First-principles data

Task: estimate the r2SCAN result for a (10-10) film of CoAuSn4 (about 8 Å thick ({211} on the underlying cubic axes), with Bi for the outermost Sn) (remark: doubtful: a label or description may not fit the structure that was computed).
Answer: density of electronic states g(E) within roughly 0.2 eV on either side of the Fermi level 0.479 states/eV per atom

Task: estimate the PBEsol result for the Al$_{2}$PtSr (11-20) surface (R-3m) (10.8 Å film) (remark: doubtful).
Answer: density of electronic states g(E) within roughly 0.2 eV on either side of the Fermi level 0.757 states/eV per atom

Q: What does TM give for the Pd$_{4}$Pt$_{3}$Hf (010) surface (Immm) (6.0 Å film)?
A: The density of electronic states g(E) within roughly 0.2 eV on either side of the Fermi level is 0.990 states/eV per atom.

Task: estimate the PBEsol result for Ga$_{5}$Cu$_{2}$Ba (Immm).
Answer: density of electronic states g(E) within roughly 0.2 eV on either side of the Fermi level 0.333 states/eV per atom, G$_{H}$ 39.64 GPa, Young's modulus E in the Hill approximation 99.85 GPa, Poisson's ratio (Voigt–Reuss–Hill average) 0.259, longitudinal sound velocity v$_{l}$ (polycrystalline) 4.184 km s⁻¹ and polycrystalline transverse sound velocity 2.385 km s⁻¹

Q: What does PBEsol give for the TiWSiGe$_{3}$ (100) surface (C2) (6.3 Å film)?
A: The density of electronic states g(E) within roughly 0.2 eV on either side of the Fermi level is 0.708 states/eV per atom.

Task: estimate the PBEsol result for the Ni$_{5}$Ti (010) surface (Cmmm) (21.1 Å film).
Answer: density of electronic states g(E) within roughly 0.2 eV on either side of the Fermi level 1.075 states/eV per atom

Task: estimate the LDA result for the hcp Hf (0001) surface (10.0 Å film).
Answer: density of electronic states g(E) within roughly 0.2 eV on either side of the Fermi level 1.262 states/eV per atom

Task: estimate the optB88-vdW result for the (001) surface of Ba3Pd4Zn4 (I-43m) (7.9 Å film).
Answer: density of electronic states g(E) within roughly 0.2 eV on either side of the Fermi level 0.479 states/eV per atom

Q: What does PBEsol give for the Ni$_{2}$FeNb (100) surface (I4/mmm) (3.6 Å film)?
A: The density of electronic states g(E) within roughly 0.2 eV on either side of the Fermi level is 1.157 states/eV per atom, the spin polarization around the Fermi energy is -4.97 % and the largest on-site spin moment is 1.821 μB.

Task: estimate the r2SCAN result for the BaSi$_{2}$ (10-11) surface (P6/mmm) (14.5 Å film).
Answer: density of electronic states g(E) within roughly 0.2 eV on either side of the Fermi level 0.375 states/eV per atom

Task: estimate the HSE06 result for the Sn$_{2}$Ni$_{3}$CuAu (010) surface (Cm) (3.9 Å film).
Answer: density of electronic states g(E) within roughly 0.2 eV on either side of the Fermi level 0.603 states/eV per atom

Q: What does PBEsol give for the Rh$_{2}$TaMg (110) surface (P4/mmm) (6.4 Å film)?
A: The density of electronic states g(E) within roughly 0.2 eV on either side of the Fermi level is 0.822 states/eV per atom.

Q: What does PBEsol give for the W$_{2}$VSi$_{6}$ (110) surface (I4/mmm) (4.5 Å film)?
A: The density of electronic states g(E) within roughly 0.2 eV on either side of the Fermi level is 0.865 states/eV per atom.

Task: estimate the r2SCAN+SOC result for the (110) surface of NbWMo (I4mm) (11.2 Å film) (remark: doubtful).
Answer: density of electronic states g(E) within roughly 0.2 eV on either side of the Fermi level 0.635 states/eV per atom

Q: What does PBEsol+SOC give for the RhTa (001) surface (P4/nmm) (11.9 Å film)?
A: The density of electronic states g(E) within roughly 0.2 eV on either side of the Fermi level is 1.056 states/eV per atom.

Task: estimate the PBEsol result for the RhTeS$_{2}$ (11-20) surface (R-3m) (3.5 Å film) (remark: doubtful).
Answer: density of electronic states g(E) within roughly 0.2 eV on either side of the Fermi level 0.644 states/eV per atom

Task: estimate the HSE06 result for the (010) surface of Ti3InN (C2/m) (8.3 Å film).
Answer: density of electronic states g(E) within roughly 0.2 eV on either side of the Fermi level 0.572 states/eV per atom

Task: estimate the r2SCAN result for Heusler NbNi2Ga (Fm-3m).
Answer: density of electronic states g(E) within roughly 0.2 eV on either side of the Fermi level 0.567 states/eV per atom and Fermi-surface average of v$_{F}$ 3.550 10⁵ m/s

Q: What does HSE06 give for a (110) slab of Ga$_{2}$PdRu (about 9 Å thick, with In for the outermost Ga)?
A: The density of electronic states g(E) within roughly 0.2 eV on either side of the Fermi level is 0.304 states/eV per atom.

Task: estimate the PBEsol result for PtY$_{2}$Te (R3m).
Answer: density of electronic states g(E) within roughly 0.2 eV on either side of the Fermi level 0.347 states/eV per atom, Fermi-surface average of v$_{F}$ 3.207 10⁵ m/s, G$_{H}$ 33.40 GPa, Young's modulus E in the Hill approximation 87.03 GPa, c$_{11}$ 105.4 GPa and c$_{12}$ 48.84 GPa

Task: estimate the LDA result for the (10-10) surface of ScRuIn (P-62m) (10.9 Å film).
Answer: density of electronic states g(E) within roughly 0.2 eV on either side of the Fermi level 0.704 states/eV per atom

Task: estimate the PBEsol result for AuCa$_{2}$Ge$_{2}$ (C2/m).
Answer: density of electronic states g(E) within roughly 0.2 eV on either side of the Fermi level 0.310 states/eV per atom, G$_{H}$ 40.97 GPa, Young's modulus E in the Hill approximation 101.3 GPa, Poisson's ratio (Voigt–Reuss–Hill average) 0.236, longitudinal sound velocity v$_{l}$ (polycrystalline) 4.314 km s⁻¹ and polycrystalline transverse sound velocity 2.535 km s⁻¹

Task: estimate the HSE03 result for the Bi$_{2}$La$_{3}$Se (10-10) surface (P-3m1) (7.8 Å film).
Answer: density of electronic states g(E) within roughly 0.2 eV on either side of the Fermi level 0.608 states/eV per atom

Q: What does r2SCAN give for the Fe$_{3}$Ti$_{2}$Zr (110) surface (P4/mmm) (4.2 Å film) (remark: doubtful)?
A: The density of electronic states g(E) within roughly 0.2 eV on either side of the Fermi level is 0.884 states/eV per atom, the spin polarization around the Fermi energy is -23.80 % and the largest on-site spin moment is 2.473 μB.